| compound | system | method | remark | result |
|---|---|---|---|---|
| bare tungsten(110) | reaction Hf(MeCp)2Me(OMe) → Hf(MeCp)2(OMe)* + Me* (Hf(MeCp)2Me(OMe) = methoxo(methyl)bis(methylcyclopentadienyl)hafnium), 1.13 nm² cell | RPBE//r²SCAN+rVV10 | r2SCAN+rVV10 missed its lab check on barriers; a lower path may exist; crowded by its periodic images; the saddle may be that of another motion | ΔE‡ relative to the separated reactants 0.45 eV |
| amorphous Ga-Zn oxide (Ga:Zn = 2:1) | O atom (bonded to 2 Ga and 1 Zn at 1.83 to 1.95 Å), defect-free, quenched sample 2 | DFT (r2SCAN) | such values missed their lab check; a learned potential made the glass | ¹⁷O quadrupolar coupling constant C_Q 4.76 MHz; asymmetry parameter of the nuclear quadrupole interaction 0.30 |
| gaseous MoO(OMe) | name: methoxooxomolybdenum | binary-encounter-Bethe (BEB) theory on Hartree-Fock orbitals with an ωB97M-V threshold | not checked against measurements; Hartree-Fock's electronic state may differ from DFT's | total electron-impact ionization cross section at the peak 10.0 Å²; energy of the electron-impact ionisation cross-section maximum 84 eV |
| Y-doped wurtzite Zn0.67Mg0.33O with Y on 8.33% of cation sites and charge-compensating vacancies on 4.17% of cation sites | stress-free, one quasi-random Zn26Mg16Y4O48 cell, uniform polarization reversal through the layered hexagonal structure | r²SCAN+rVV10 | this method missed its lab check; includes an atom's hop to another site; real films switch at far lower fields | intrinsic switching field from the maximum slope of the energy path, forward 9.5 MV/cm; theoretical intrinsic coercivity from the steepest slope of the polarization-reversal path, backward 8.9 MV/cm |